[DFT-PBE] SnSi5C6 (P3m1), B substituting for C (site 2 of 6), 1 in 24 (remark: doubtful): total spin magnetic moment of the cell = 0.248 μB, highest spin magnetic moment among all atomic sites = 0.047 μB
[DFT (r2SCAN)] rutile-type ruthenium dioxide: mean density of states in a window of roughly ±0.2 eV centred on EF = 0.486 states/eV per atom